{"formula": "nevskite (BiSe)", "sg": "P-3m1", "xc": "r2SCAN+rVV10", "ρ [g/cm^3]": 7.93, "energy above the lowest-energy combination of other phases [meV/atom]": 5, "cohesion energy [eV per atom]": 2.97, "total DOS at the Fermi energy [per eV per atom]": 0.057, "lab value": "density 8.4 g/cm³ (hexagonal)"}
{"formula": "intermetallic Sr2Ir", "sg": "Fm-3m", "xc": "r2SCAN meta-GGA", "ρ [g/cm^3]": 6.51, "energy above the lowest-energy combination of other phases [meV/atom]": 156, "cohesion energy [eV per atom]": 3.68, "total DOS at the Fermi energy [per eV per atom]": 1.02}